1. Ag5CuGe2 (Pmm2, orthorhombic): PBE+SOC density of states within about 0.4 eV of the Fermi level 0.266 states/eV per atom
2. Zr2In2CN3 (P4/mmm, tetragonal): LDA density of states within about 0.4 eV of the Fermi level 0.177 states/eV per atom
3. Ba2TiNbO6 (P4/mmm, tetragonal), neutral oxygen vacancy (next to 2 Nb), cell size N_atoms = 30: revPBE density of states within about 0.4 eV of the Fermi level 0.322 states/eV per atom
4. KAu4Sn2 (I4/mcm): r²SCAN+rVV10 density of states within about 0.4 eV of the Fermi level 0.331 states/eV per atom
5. V2InB2 (Cmmm, orthorhombic): PBEsol density of states within about 0.4 eV of the Fermi level 0.799 states/eV per atom
6. ZrTi2C (P63/mmc): PBE density of states within about 0.4 eV of the Fermi level 0.820 states/eV per atom
7. Au3Cu (Cmmm, orthorhombic): optB86b-vdW density of states within about 0.4 eV of the Fermi level 0.282 states/eV per atom
8. Rh2Co2NiPtAl6 (Imm2, orthorhombic): WC density of states within about 0.4 eV of the Fermi level 0.479 states/eV per atom, spin polarisation near the Fermi level 3.71 %, largest spin moment on one atom 0.686 μB
9. GaAlNP (R3m, rhombohedral), neutral phosphorus vacancy, cell size N_atoms = 52: PBEsol density of states within about 0.4 eV of the Fermi level 0.122 states/eV per atom
10. CGeSi6 (P3m1), In substituting for Ge, 1 in 4: PBE density of states within about 0.4 eV of the Fermi level 0.143 states/eV per atom
11. ordered W0.5Mo0.5Te2 (Pmn2_1, orthorhombic): PBE+D3(BJ) density of states within about 0.4 eV of the Fermi level 0.328 states/eV per atom
12. GeSi3C3Sn (P3m1, trigonal), silicon-site antimony (next to 3 C), 1 out of 12: LDA density of states within about 0.4 eV of the Fermi level 0.182 states/eV per atom
13. Pt3Pd3GeSi2 (P31m, trigonal): PBE density of states within about 0.4 eV of the Fermi level 0.213 states/eV per atom
14. NbWS3Se (P3m1, trigonal), sulfur-site bromine (site 2 of 3), 1 out of 12: optB88-vdW density of states within about 0.4 eV of the Fermi level 0.319 states/eV per atom
15. NbVN2 (P-6, hexagonal): PBEsol density of states within about 0.4 eV of the Fermi level 0.257 states/eV per atom
16. B20 MnSi (P213), neutral Si vacancy, 32-atom cell: PBEsol density of states within about 0.4 eV of the Fermi level 0.811 states/eV per atom, spin polarisation near the Fermi level -17.32 %, net spin moment of the cell 17.21 μB, largest spin moment on one atom 1.881 μB
17. TiNbCN (P-6m2, hexagonal), neutral niobium vacancy (next to 5 C), cell size N_atoms = 36: AM05 density of states within about 0.4 eV of the Fermi level 0.402 states/eV per atom
18. ZnSnAsSb (R3m, rhombohedral), neutral arsenic vacancy, cell size N_atoms = 28: r2SCAN density of states within about 0.4 eV of the Fermi level 0.137 states/eV per atom
19. ordered LiMg0.75Hg0.25 (Im-3m, cubic): PBE density of states within about 0.4 eV of the Fermi level 0.397 states/eV per atom, highest zone-centre vibration of the computed cell 347.2 cm⁻¹, energy of mixing from LiHg and LiMg in the Pm-3m structure -7.328 meV/atom
20. CuZn2GaSe4 (R3m, rhombohedral), zinc-site aluminum (site 1 of 2), doped with 25% aluminum, biaxially strained by +1% in the ordered crystal's own (0001) plane: PBEsol+D3(BJ) density of states within about 0.4 eV of the Fermi level 0.299 states/eV per atom
21. rock-salt ScAs (Fm-3m): r2SCAN density of states within about 0.4 eV of the Fermi level 0.113 states/eV per atom
22. ordered Co2Si0.5Ge0.5 (Pmc2_1, orthorhombic): PBEsol density of states within about 0.4 eV of the Fermi level 1.023 states/eV per atom, spin polarisation near the Fermi level -9.34 %, largest spin moment on one atom 0.392 μB
23. GeSi5C5Sn (P3m1, trigonal): LDA density of states within about 0.4 eV of the Fermi level 0.156 states/eV per atom
24. ordered Hf0.5Ti0.5Si2 (Amm2, orthorhombic), neutral titanium vacancy, cell size N_atoms = 30: PBEsol density of states within about 0.4 eV of the Fermi level 0.247 states/eV per atom